Simulation summary

r²SCAN run on monoclinic KRbSe5 (space group Cm, monoclinic) finished: cell volume per atom = 30.5 Å³/atom
SOGGA11 run on monoclinic Cs2P2Pt (space group C2/c, monoclinic), C_{P}, 1 out of 12 finished: total spin magnetic moment of the cell = 1 μB, maximum site-projected spin moment = 0.188 μB
SCAN+rVV10 run on Ca3Y3AgS8 (space group R-3m), neutral S vacancy (5-fold site), 30-atom cell, from the pure elements (remark: doubtful: it includes the strain energy of another functional's geometry) finished: E_f = 3.64 eV
r2SCAN+SOC run on Ti3Ir2NiAl3 (space group P-62m), Ga substituting for Al, 1 in 9 (remark: doubtful: it includes the strain energy of another functional's geometry) finished: substitution energy = 0.14 eV
LAK run on wurtzite-stannite copper cadmium germanium sulfide finished: theoretical widest band gap in the vicinity of the Fermi level = 1.100 eV, theoretical E_LUMO − E_HOMO = 1.100 eV [observed: band gap 2.05 eV (orthorhombic)]
HSE run on triclinic Ca2MoN3 (space group P-1, triclinic), C_{N} (site 2 of 3), 1 out of 18 finished: theoretical E_LUMO − E_HOMO = 1.105 eV, total spin magnetic moment of the cell = 1 μB, maximum site-projected spin moment = 0.189 μB
GGA-PBEsol run on tetragonal Pd9Sc2Te (space group P4/mmm, tetragonal) finished: DOS near E_F (about ±0.4 eV) = 0.629 states/eV per atom
r²SCAN run on Ca4Mg (space group P-421c), (110) surface, 14.9 Å film finished: DOS near E_F (about ±0.2 eV) = 1.169 states/eV per atom